With r²SCAN+U, we obtain for Cr3O5 (chromium oxide) (No. 15) a product of resistivity and electron mean free path along the least favourable axis of 600 ×10⁻¹⁶ Ω m² and a transport spin polarization P_t of 100 %.
Calculations on Sr3Cu3Zn8 intermetallic (No. 71) with r²SCAN yield a product of resistivity and electron mean free path along the least favourable axis of 21.8 ×10⁻¹⁶ Ω m².
Calculations on Pd2Ag8Au intermetallic (No. 12) with r²SCAN yield a product of resistivity and electron mean free path along the least favourable axis of 11.8 ×10⁻¹⁶ Ω m².
Calculations on Y6PTe3S2 (No. 12) with r²SCAN+rVV10 yield a product of resistivity and electron mean free path along the least favourable axis of 72.7 ×10⁻¹⁶ Ω m².